formula	case	theory	remark	E(-1/-2) − EV, with EV of amorphous ZrO2 [eV]
O interstitial near the amorphous ZrO2/amorphous Al2O3 interface	depth of 3.2 Å in amorphous ZrO2 from interface 2, 2 O neighbor(s) in charge state +2, 3 Zr neighbor(s) in charge state -2	DFT-r2SCAN	one site in one model; a metastable level in HSE06; the glass itself may hold the carrier; the defect moves or rebonds away from this site; its depth differs with its charge; the same calculation in HSE06 missed its lab check	0.98